Calculated properties

At the HSE06 level, S_N–C_B in cubic boron nitride (charge +1, spin 1/2, about C3v symmetry, nucleus: B with 3 N at 1.53 to 1.54 Å and 1 S at 1.77 Å, 3.08 Å from the atom with the most spin, mean of 3 alike) (remark: in a test radical the isotropic part was over 25% off the all-electron value) shows an a_iso(¹¹B) of -6.75 MHz and a ¹¹B anisotropic hyperfine constant b (A∥ = a + 2b) of -0.47 MHz. According to r2SCAN, Si_Ga–Mn_Ga in GaN (gallium mononitride) (lowest-energy structure taken separately for each charge) (remark: not checked against measurements) has a relaxation volume (charge state +1, electron reservoir at the VBM) of -3.5 Å^3, a V_rel (q = +1, EF = CBM) of 2.2 Å^3, a rate of change of the formation energy with equibiaxial tensile strain in (001), charge +1, Fermi level at the top of the valence band of 18 meV/%, a lowest slope of formation energy vs. tensile strain among defect orientations, uniaxial stress along [100], charge +1, Fermi level at the valence band maximum of -20 meV/% and a strain coefficient of the formation energy (tension positive) for uniaxial loading along [100] with free lateral relaxation, most positive over orientations, charge +1, Fermi level at EV of 19 meV/%. According to r²SCAN+rVV10, PH₃ on the (0001) face of α-quartz SiO₂ with 9.7 F per nm² (intact molecule, surface coverage 0.70 nm^-2) has an adsorption-induced deformation energy of the surface of 0.01 eV, an energy cost of distorting the adsorbate from its free geometry to its adsorbed geometry of 0.00 eV, an E_int between the deformed adsorbate and surface of -0.22 eV, a change in nonlocal dispersion energy on adsorption of -0.11 eV, a ΔE_ZPE on adsorption of 0.03 eV and an ω_max of the adsorbate (harmonic) of 2415 cm-1. At the DD-RSH-CAM level, boron-site vanadium in monoclinic Al₇BN₈ [Cm, No. 8] (alloy with an ordered atomic arrangement) (remark: this method missed its lab check) shows a most positive stable charge state of 2 e and a lower limit of the stable charge states of -1 e. According to rev-vdW-DF2, the reaction CH3C(CH3)O* → CH3C(CH2)O* + H* on W(110) (remark: not checked against measurements) has a reaction energy for separately adsorbed reactants and products of -0.73 eV. According to r²SCAN+rVV10, hexagonal wurtzite AlN with 4.17% anion-site P doping (Al₄₈P₂N₄₆ cell relaxed to zero stress, spatially uniform P reversal passing through the layered hexagonal configuration) has a VTS per cation of 20.13 Å^3, a saddle-point c/a ratio of 1.279 and a calculated bandgap energy (at the transition state) of 3.44 eV. According to ωB97M-V/SMD//B3LYP-D4, the second transition state in the aqueous cleavage of the Si-N bond of Si(NHSiH3)2F-NHSiH3 (a cluster model of silicon nitride) by acid hydrolysis with H3O⁺ (3 further explicit waters, etchant at 1 mol/L, associative path; at this point: H transfer) has a Wiberg bond index of the Si–N bond to the leaving group of 0.41 and an IAO charge on the leaving N of -0.93 e. According to HSE06, S on Si's site next to Sb on Si's site in diamond cubic Si [Fd-3m] (charge 0, spin 1/2, about C3v symmetry, nucleus: Si with 1 S at 2.31 Å and 3 Si at 2.33 to 2.35 Å, with the most spin, mean of 3 alike) (remark: the cell is far too small for this state; the isotropic part lacks core polarization) has an isotropic hyperfine constant a(²⁹Si) of -27.3 MHz and a ²⁹Si dipolar hyperfine coupling T (A∥ = a_iso + 2T) of -9.07 MHz. At the RPBE on r²SCAN geometries level, silicon-site vanadium in hexagonal Ti₅Si₃ (pentatitanium trisilicide) [P6₃/mcm, No. 193] (remark: not checked against measurements) shows a V impurity formation energy, referenced to bulk V and bulk Si of 2.85 eV. According to HSE06 on r²SCAN geometries, a hydroxyl's H at interstitial H (charge +1) in amorphous In-Ga-Zn oxide (In:Ga:Zn = 4:1:1) (remark: such values missed their lab check, which had only other elements; a learned potential made the glass; some sites aren't minima in HSE06; some sites include a lasting rearrangement of the glass) has a ²H C_Q magnitude (mean of the 6 sites on O bonded to 2 In and 1 Zn) of 0.217 MHz and a magnitude of the ²H quadrupole coupling constant C_Q (e²qQ/h), mean of 11 sites whose O bonds to 3 In of 0.247 MHz. According to r²SCAN+rVV10, the reaction O-Sn(NMe2)3* + H2O → O-Sn(NMe2)2(OH)* + HNMe2 (co-reactant's ligand exchange; following O-H* + Sn(NMe2)4 → O-Sn(NMe2)3* + HNMe2; the grafted Sn is bonded to one O and one OH of the surface) on β-phase Ga₂O₃(010) surface after hydroxylation, with areal densities of 5.8 nm⁻² for terminal OH and 5.8 nm⁻² for bridging OH (1.37 nm² surface cell) (remark: not checked against measurements; includes a rearrangement after desorption; the reference surface relaxed to a lower form) has a desorption energy E_des (gaseous product) of -0.10 eV. According to RPBE//rev-vdW-DF2, the reaction Al(MeCp)Cl* → Al(MeCp)* + Cl* on Al-terminated D023-ZrAl3(110) (remark: this method puts whole depositions too far uphill) has a reaction energy for separately adsorbed reactants and products of -0.26 eV. According to LAK on r²SCAN geometries, an O atom (bonded to 1 In, 1 Ga and 1 Zn; 3.62 Å from the defect) at interstitial H (charge +1; as a hydroxyl; nearest metals Ga at 2.4 Å, Zn at 2.5 Å, In at 2.9 Å, Zn at 3.0 Å and Ga at 3.3 Å) in a-InGaZnO₄ obtained at a quenching rate of 3 K ps⁻¹ (remark: such values missed their lab check; a learned potential made the glass) has a nuclear quadrupole coupling constant C_Q of ¹⁷O of 5.51 MHz. At the r2SCAN level, an O atom (bonded to 4 In; to 3 In without the defect; 3.33 Å from the defect) at an O vacancy (charge +2; the missing O was bonded to 3 In; nearest metals In at 2.2 Å, In at 2.3 Å, In at 2.4 Å, In at 3.1 Å and In at 3.2 Å) in In₂O₃ (amorphous) (remark: not checked against measurements; a learned potential made the glass; without the cell's charged background, about 0.2 eV higher per unit of positive charge; with the core hole its sign may differ) shows an initial-state chemical shift of the O 1s binding energy from its mean in the defect-free film of 0.16 eV and a change in the atom's initial-state O 1s binding energy on introducing the defect of 0.13 eV. According to harmonic transition-state theory on optB88-vdW//rev-vdW-DF2, the reaction NiCp2* → Ni(cyclo[CCHCHCHCH])(Cp)* + H* on Ni/Si-terminated NiSi(111) precovered with 3.9 I per nm² (surface cell area 1.54 nm²) (remark: the same calculation in rev-vdW-DF2 missed its lab check on clean surfaces' barriers; may be too fast, as any rise to the separated fragments isn't counted) has a log10 of the rate constant of the forward reaction in s⁻¹ at 200 °C of 4.9, a log10 of the rate constant of the forward reaction in s⁻¹ at 300 °C of 6.5 and a log10 of the rate constant of the forward reaction in s⁻¹ at 400 °C of 7.6. At the r²SCAN+rVV10 level, the reaction Si-H + HBr → Si-Br + H2 of one molecule with one Si-H bond in a-SiCN:H (21 at.% H, Si₄₆N₃₂C₂₆H₂₈) (at one 1.49 Å bond picked for a low transition state, with the attacked Si bonded to 1 H and 3 C, and the leaving H to 1 Si, with the molecule beside it, before it reacts) (remark: the glass is a bond-switching model) shows a Bader charge on Si at the site of attack of 2.72 e, a net Bader charge on the departing H of -0.62 e, a q_Bader(Br of the molecule) of -0.31 e and a q_Bader(transferred H) of 0.22 e.